INT3, cleavage of Si-Ge by the F⁻ ion in water, cluster SiF3-Ge(GeH3)3 (model of SiGe), 3 further explicit waters, etchant at 1 mol/L, associative path; at this point: with the bond broken and a new group on the center; B3LYP-D4/C-PCM; silicon–germanium separation along the bond to the leaving group: 5.109 angstrom; new-bond length d(Si–O): 1.709 angstrom; angle between the newly formed bond and the leaving-group bond: 42 deg
first intermediate of Si–Ge bond scission in Si(GeH3)(OH)2-GeH3 (SiGe cluster model) by aqueous HF2⁻, 6 further explicit waters, etchant at 1 mol/L, associative path; at this point: adduct; B3LYP-D4/C-PCM; silicon–germanium separation along the bond to the leaving group: 2.420 angstrom; new-bond length d(Si–F): 1.808 angstrom; angle between the newly formed bond and the leaving-group bond: 85 deg
the second transition state in the aqueous cleavage of the Si-Ge bond of SiH(GeH3)(OH)-GeH3 (a cluster model of SiGe) by F⁻ with NH4⁺, 3 further explicit waters, etchant at 1 mol/L, its parts already together, associative path; at this point: Si-Ge breaks; B3LYP-D4/C-PCM; silicon–germanium separation along the bond to the leaving group: 3.501 angstrom; absolute value of the imaginary frequency: 67 cm^-1
TS1 for aqueous H2SO5 oxidation of the Si-Ge bond in the SiGe cluster Si(GeH3)2(OH)-GeH3, 3 further explicit waters, etchant at 1 mol/L, its parts already together, multistep oxidation; at this point: Si-O forms and 2 H transfers; B3LYP-D4/C-PCM; silicon–germanium separation along the bond to the leaving group: 2.397 angstrom; absolute value of the imaginary frequency: 295 cm^-1; internuclear distance of the nascent Si–O bond: 1.933 angstrom; angle of the bond being formed to the leaving-group bond: 94 deg